MgSb2O6 (P-31m); r2SCAN+rVV10; compression modulus: 66 GPa
GdSeF (P4/nmm); r2SCAN; density ρ: 7.71 g/cm3; formation energy with respect to competing phases: -5 meV per atom; E_coh: 5.63 eV atom⁻¹
KFe3F7 (R-3); r2SCAN+U+rVV10; enthalpy of formation: -2.56 eV atom⁻¹
TlTaOCl4 (C2); r2SCAN+rVV10; shear modulus: 17 GPa; modulus of elasticity: 41 GPa
UNSe (R-3m); r2SCAN; enthalpy of formation: -1.60 eV atom⁻¹
GdMn2H6 (F-43m); r2SCAN; enthalpy of formation: -0.35 eV atom⁻¹
Zr2Ir2SnSe (I-42d); PBE; magnetic moment: 0.00 μB/atom
ThNi2Ge2 (I4/mmm); r2SCAN; compression modulus: 145 GPa
Y4Te3Se3 (R3m); HSE06; calculated E_g^dir: 2.13 eV
CeNiSn (Pnma); PBE; largest site-resolved magnetic moment: 0.48 μ_B; μ_0M: 0.00 T; magnitude of the spin polarization at the Fermi level: 0.0 %; E(lowest non-FM order) − E(FM): -8 meV per magnetic atom
SrRh2As2 (I4/mmm); r2SCAN; atomic volume: 19.9 A^3/atom
GdCu2MnO6 (C2/m); r2SCAN; magnetic moment: 0.70 μB/atom